First-principles data

- Ag2CuNTe4 (I-42m, no. 121): HSEsol density of states N(E) averaged over approximately E_F ± 0.4 eV 0.525 states/eV per atom
- In3Al3N2As4 (P3m1, no. 156): PBEsol density of states N(E) averaged over approximately E_F ± 0.4 eV 0.118 states/eV per atom
- V2Pt2Se5Te3 (P3m1, no. 156): OFR2 density of states N(E) averaged over approximately E_F ± 0.4 eV 0.592 states/eV per atom, DOS spin polarization near E_F 66.63 %, maximum local spin moment 1.663 Bohr magnetons
- YSc2Hf3N6 (C2/m), +1% biaxial strain in the (010) plane: BEEF-vdW density of states N(E) averaged over approximately E_F ± 0.4 eV 0.249 states/eV per atom
- LaCoGe (P4/nmm, no. 129), alternating spin-up and spin-down (001) planes: vdW-DF-cx density of states N(E) averaged over approximately E_F ± 0.4 eV 0.784 states/eV per atom, maximum local spin moment 0.434 Bohr magnetons
- TiWCo9Cu (R3m, no. 160), ε_[1-100] = -0.75%, uniaxial: PBEsol density of states N(E) averaged over approximately E_F ± 0.4 eV 1.097 states/eV per atom, DOS spin polarization near E_F -45.72 %, maximum local spin moment 1.367 Bohr magnetons, ΔE vs. the undeformed cell 0.552 meV atom⁻¹, longitudinal stress in uniaxial tension (+) or compression (−) -2.128 GPa
- C10H6Br2AgI4N2 (P-1, no. 2), at a pressure of 1 GPa: LDA (remark: doubtful: the average over energy may be far from the value at the Fermi level itself, and can even change the other way) density of states N(E) averaged over approximately E_F ± 0.4 eV 0.117 states/eV per atom
- VAu2 (Cmcm, no. 63), +3.6% (010) biaxial strain: HLE17 density of states N(E) averaged over approximately E_F ± 0.4 eV 0.585 states/eV per atom, maximum local spin moment 2.799 Bohr magnetons
- Nb3AlN2 (P63/mmc, no. 194), -2% (0001) biaxial strain: r²SCAN density of states N(E) averaged over approximately E_F ± 0.4 eV 0.599 states/eV per atom, ΔE vs. the undeformed cell 4.441 meV atom⁻¹, mean in-plane stress (negative in compression) 2.424 GPa
- W3MoCu2Al10 (P4/mmm, no. 123), +1% (001) biaxial strain: HSE06 (remark: doubtful: the average over energy may be far from the value at the Fermi level itself, and can even change the other way) density of states N(E) averaged over approximately E_F ± 0.4 eV 0.075 states/eV per atom
- Ru5Co2Ni5 (C2/m, no. 12), keeping the Fe5Co2Ni5 lattice: PBEsol density of states N(E) averaged over approximately E_F ± 0.4 eV 1.220 states/eV per atom, DOS spin polarization near E_F 0.10 %, maximum local spin moment 0.538 Bohr magnetons
- MgSn2HgSe4 (Cmmm): PBEsol density of states N(E) averaged over approximately E_F ± 0.4 eV 0.267 states/eV per atom, configurational energy (P2/m ordering taken as zero) 8.985 meV atom⁻¹
- Ba3Nb2SnO9 (P-3m1, no. 164), -2% (10-10) biaxial strain: LDA density of states N(E) averaged over approximately E_F ± 0.4 eV 0.275 states/eV per atom
- FeSnNi6 (P4/mmm): SOGGA density of states N(E) averaged over approximately E_F ± 0.4 eV 0.819 states/eV per atom, DOS spin polarization near E_F -31.26 %, maximum local spin moment 2.895 Bohr magnetons
- Ti5Co2 (C2/c, no. 15), at a pressure of 15 GPa: WC (remark: doubtful: the average over energy may be far from the value at the Fermi level itself, and can even change the other way) density of states N(E) averaged over approximately E_F ± 0.4 eV 1.068 states/eV per atom
- Cu3AsSe4 (Pmm2, no. 25): r²SCAN density of states N(E) averaged over approximately E_F ± 0.4 eV 0.518 states/eV per atom, configurational energy (I-42m ordering taken as zero) 58.36 meV atom⁻¹
- LiCa5Hg5Sn (Imm2, no. 44): HSE06 density of states N(E) averaged over approximately E_F ± 0.4 eV 0.428 states/eV per atom
- HfTiPd2Ni2Al2 (Pmn21, no. 31): PBEsol density of states N(E) averaged over approximately E_F ± 0.4 eV 0.674 states/eV per atom
- HfZr2TiN4 (Pmmm, no. 47): mBEEF density of states N(E) averaged over approximately E_F ± 0.4 eV 0.352 states/eV per atom
- Zr2PdAuGa2 (P-3m1, no. 164), ordered P-3m1 structure with 38% unlike-atom pairs: PBEsol density of states N(E) averaged over approximately E_F ± 0.4 eV 0.627 states/eV per atom
- Mg3HfTi2Ag6 (Cmmm, no. 65), +2% uniaxial deformation along [100], cell otherwise fixed: PBEsol density of states N(E) averaged over approximately E_F ± 0.4 eV 0.713 states/eV per atom, DOS spin polarization near E_F 6.49 %, maximum local spin moment 0.831 Bohr magnetons, ΔE vs. the undeformed cell 2.557 meV atom⁻¹, longitudinal stress in uniaxial tension (+) or compression (−) 2.457 GPa
- C12H16Cl2AuN4O2 (P-1, no. 2), +0.8% (001) biaxial strain: optB88-vdW (remark: doubtful: the average over energy may be far from the value at the Fermi level itself, and can even change the other way) density of states N(E) averaged over approximately E_F ± 0.4 eV 0.074 states/eV per atom
- Ba2Cu2BiAs (P-6m2, no. 187): BLYP density of states N(E) averaged over approximately E_F ± 0.4 eV 0.185 states/eV per atom
- Mg3Cu2Cd2P4 (P-3m1, no. 164), keeping the Mg3Cu2Zn2P4 lattice: PBEsol density of states N(E) averaged over approximately E_F ± 0.4 eV 0.083 states/eV per atom
- Sc4CSeS2 (Imma, no. 74), ordered Imma structure with 46% unlike-atom pairs: HSE06 density of states N(E) averaged over approximately E_F ± 0.4 eV 0.257 states/eV per atom
- W2MoSiC4 (P3m1), P3m1 order with 40% unlike pairs: HSE06 density of states N(E) averaged over approximately E_F ± 0.4 eV 0.453 states/eV per atom
- Cr2NbVO8 (P2/m), on the lattice of Ti2NbVO8: PBEsol density of states N(E) averaged over approximately E_F ± 0.4 eV 0.337 states/eV per atom, DOS spin polarization near E_F 95.73 %, maximum local spin moment 2.450 Bohr magnetons
- theta-MnN (I4/mmm): LAK density of states N(E) averaged over approximately E_F ± 0.4 eV 0.285 states/eV per atom, maximum local spin moment 3.683 Bohr magnetons [observed: MnN (θ, tetragonally distorted rocksalt, I4/mmm): ordered moment = 3.3 μB (for Mn, 298 K, neutron powder diffraction)]
- La4Sn3 (R-3, no. 148), keeping the La4Zn3 lattice: HSE06 density of states N(E) averaged over approximately E_F ± 0.4 eV 0.515 states/eV per atom
- Ti4InAs3 (P63/mmc, no. 194), +2% (11-20) biaxial strain: r²SCAN density of states N(E) averaged over approximately E_F ± 0.4 eV 0.656 states/eV per atom, ΔE vs. the undeformed cell 7.609 meV atom⁻¹, mean in-plane stress (negative in compression) 3.445 GPa
- CaMnCl5 (C2/c, no. 15): r²SCAN density of states N(E) averaged over approximately E_F ± 0.4 eV 0.182 states/eV per atom, DOS spin polarization near E_F 99.99 %, maximum local spin moment 3.769 Bohr magnetons
- Pt2S3Te (Pm, no. 6): r2SCAN+D3(BJ) density of states N(E) averaged over approximately E_F ± 0.4 eV 0.153 states/eV per atom